First-principles data

CuLaO6SbSr in Pc / r2SCAN meta-GGA / effective mass of electrons along the crystallographic b axis 5.2 mₑ / electron effective mass along [100] 8.3 mₑ
GeLa2Zn3 in Fmmm / r2SCAN meta-GGA / mean atoms-in-molecules (AIM) charge on La 1.42 e / mean atoms-in-molecules (AIM) charge on Zn -0.53 e / mean atoms-in-molecules (AIM) charge on Ge -1.26 e
Pt2TiV in P4/mmm / r2SCAN meta-GGA / titanium 3d occupation number per atom 2.9 / centre of gravity of the occupied Ti 3d states with respect to the Fermi energy -2.22 eV / vanadium 3d occupation number per atom 3.9 / centre of gravity of the occupied V 3d states with respect to the Fermi energy -1.92 eV / platinum 5d occupation number per atom 8.9 / centre of gravity of the occupied Pt 5d states with respect to the Fermi energy -4.28 eV
La4P5Zr in I4 / r2SCAN+rVV10 / lanthanum 5d occupation number per atom 2.0 / lanthanum 4f occupation number per atom 0.2 / centre of gravity of the occupied La 4f states with respect to the Fermi energy -1.99 eV / zirconium 4d occupation number per atom 2.7 / phosphorus 3p occupation number per atom 3.9 / centre of gravity of the occupied P 3p states with respect to the Fermi energy -2.51 eV
ClI2In3 in I4/mmm / r2SCAN+rVV10 / theoretical spin-orbit-corrected direct band-gap energy 0.95 eV
B24CMg2 in P-4n2 / r2SCAN+SOC / r2SCAN gap with SOC 2.74 eV
CO5Sb2 in Cm / r2SCAN+rVV10 shifted to the HSE06 gap / photon energy at which the direct absorption coefficient reaches 1 μm⁻¹ 3.93 eV / theoretical E_onset − Eg 0.32 eV / photon energy at which the direct absorption coefficient reaches 10 μm⁻¹ 4.67 eV / α_dir(589 nm) 0.00 per μm / theoretical maximum power conversion efficiency of a 0.5 μm thick solar cell from direct absorption 0.1 %
CNb6P2 in P21/c / r2SCAN meta-GGA / Nb–C nearest-neighbor distance 2.18 Å / Nb–P nearest-neighbor distance 2.48 Å
F4Nb in I4/mmm / r2SCAN+rVV10 / B/G 1.53 / longitudinal wave velocity 5.09 km/s / shear wave velocity 3.00 km/s / average elastic wave velocity vm 3.33 km/s / Debye temperature TD 420 K / lower limit of lattice thermal conductivity 1.1 W/mK
Au2MoTi2 in Cmmm / r2SCAN meta-GGA / free-carrier plasma frequency 3.71 eV / root mean square (RMS) electron velocity on the Fermi surface 3.95 ×10⁵ m/s / ρ·λ 15.9 ×10⁻¹⁶ Ω m² / lowest plasma frequency ωp 3.13 eV / ħω_p (max) 4.04 eV / ρ × λ (best axis) 14.1 ×10⁻¹⁶ Ω m²
IrOPY in P4/nmm / r2SCAN meta-GGA / interband part of Im ε(ω) at a photon energy of 0.5 eV 0.19 / interband part of Im ε(ω) at a photon energy of 0.75 eV 3.1 / interband part of Im ε(ω) at a photon energy of 1 eV 3.8 / interband part of Im ε(ω) at a photon energy of 1.25 eV 4.3 / interband part of Im ε(ω) at a photon energy of 1.5 eV 4.9 / interband part of Im ε(ω) at a photon energy of 2 eV 6.0
Br5CaKZn in C2/c / r2SCAN+SOC / hole-band spin splitting 0.00 meV / valence-band spin-splitting strength αv 0.00 eV Å / spin splitting of the conduction band 0.00 meV / conduction-band spin-splitting coefficient α 0.00 eV Å
CuHfY in I4/mmm / r2SCAN meta-GGA / volume-normalized absorption cross section of a small nanosphere in water (400–700 nm) 18 μm²/μm³ / volume-normalized absorption cross section of a small nanosphere in water (700–1350 nm) 5.3 μm²/μm³
Au2Li5Tl in I4/mmm / r2SCAN meta-GGA / L* value 94 / a* (CIELAB colour) -1 / b* (CIELAB color) 2 / C* value in CIELAB color space 2
C12H17OP in P21 / r2SCAN+rVV10 shifted to the HSE06 gap / photon energy at which the direct absorption coefficient reaches 1 μm⁻¹ 5.12 eV / theoretical E_onset − Eg 0.07 eV / photon energy at which the direct absorption coefficient reaches 10 μm⁻¹ 5.30 eV / α_dir(589 nm) 0.00 per μm / theoretical maximum power conversion efficiency of a 0.5 μm thick solar cell from direct absorption 0.0 %
LuPtSi in Pnma / r2SCAN meta-GGA / spectral reflectance R(λ) at 450 nm 40 % / spectral reflectance R(λ) at 550 nm 45 % / spectral reflectance R(λ) at 633 nm 43 % / spectral reflectance R(λ) at 650 nm 43 %
CoCu3O6 in Cmmm / r2SCAN+U / V/N 10 Å3/atom
GaIr6Ti5 in Immm / r2SCAN meta-GGA / N_3d(EF) of Ti in states/(eV·Ti atom) 0.73 / N_5d(EF) of Ir in states/(eV·Ir atom) 0.24 / N_4s(EF) of Ga in states/(eV·Ga atom) 0.059 / N_4p(EF) of Ga in states/(eV·Ga atom) 0.24
In3La2Ru2 in P-1 / r2SCAN meta-GGA / ΔEf -0.5 eV atom⁻¹
CeKO4Ti in P4/nmm / r2SCAN+U shifted to the HSE06 gap / theoretical E_onset − Eg 0.56 eV / photon energy at which the direct absorption coefficient reaches 10 μm⁻¹ 5.66 eV / α_dir(589 nm) 0.0062 per μm / theoretical maximum power conversion efficiency of a 0.5 μm thick solar cell from direct absorption 8.4 %
C12La21Mn8Si7 in Fm-3m / r2SCAN meta-GGA / mean atoms-in-molecules (AIM) charge on La 1.42 e / mean atoms-in-molecules (AIM) charge on Mn 0.49 e / mean atoms-in-molecules (AIM) charge on Si -2.05 e / mean atoms-in-molecules (AIM) charge on C -1.62 e
AlGaRh2 in P4/mmm / r2SCAN meta-GGA / N_4d(EF) of Rh in states/(eV·Rh atom) 0.36 / N_4s(EF) of Ga in states/(eV·Ga atom) 0.008 / N_4p(EF) of Ga in states/(eV·Ga atom) 0.16 / N_3p(EF) of Al in states/(eV·Al atom) 0.13
monoclinic libethenite (Cu2HO5P) / r2SCAN meta-GGA / DOS effective mass md* of the conduction band 8.1 mₑ / conduction band effective density of states Nc at 300 K 5.8e+20 cm^-3 / separation between the lowest conduction band and the next one of the same spin 0.00 eV / mh* 6.7 mₑ / mdh* 5.9 mₑ / 300 K effective density of valence-band states NV 3.6e+20 cm^-3
Pt8Al2Si in C2/m / r2SCAN meta-GGA / free-carrier plasma frequency 3.68 eV / root mean square (RMS) electron velocity on the Fermi surface 4.61 ×10⁵ m/s / ρ·λ 18.3 ×10⁻¹⁶ Ω m² / lowest plasma frequency ωp 2.83 eV / ħω_p (max) 4.09 eV / ρ × λ (best axis) 15.0 ×10⁻¹⁶ Ω m²
In12La3Zr in P4/mmm / r2SCAN meta-GGA / hyperbolic bandwidth 0.00 eV / average interband dielectric loss factor ε″ over the 800–2500 nm band 40
IrLa2NiO6 in P-1 / r2SCAN+U / effective mass of electrons 8.30 mₑ
Co4Ga3Ge in P4/mmm / r2SCAN meta-GGA / cobalt 3d occupation number per atom 8.0 / centre of gravity of the occupied Co 3d states with respect to the Fermi energy -1.88 eV / gallium 4s occupation number per atom 1.0 / centre of gravity of the occupied Ga 4s states with respect to the Fermi energy -7.83 eV / gallium 4p occupation number per atom 2.4 / centre of gravity of the occupied Ga 4p states with respect to the Fermi energy -4.68 eV
Rb2SiF6 in Fm-3m / r2SCAN meta-GGA / energy separation ΔE to the next valence band 0.00 eV
NbTa5 in Cmmm / r2SCAN meta-GGA / tantalum 5d occupation number per atom 4.0 / centre of gravity of the occupied Ta 5d states with respect to the Fermi energy -1.70 eV / niobium 4d occupation number per atom 4.3 / centre of gravity of the occupied Nb 4d states with respect to the Fermi energy -1.68 eV
Br9Nb2Rb5S4 in Immm / r2SCAN+rVV10 / V/N 31 Å3/atom
Sr2Pd3GaSn4 in P-4m2 / r2SCAN meta-GGA / spectral reflectance R(λ) at 450 nm 44 % / spectral reflectance R(λ) at 550 nm 58 % / spectral reflectance R(λ) at 633 nm 63 % / spectral reflectance R(λ) at 650 nm 63 %
Cl6Na2Pb in R-3 / r2SCAN+rVV10 / principal EFG component Vzz at the Cl site 17.8 ×10²¹ V/m² / electric field gradient asymmetry η at the chlorine nucleus 0.04 / magnitude of e²qQ/h at the Cl site 35.2 MHz / highest nuclear quadrupole resonance frequency of chlorine 17.6 MHz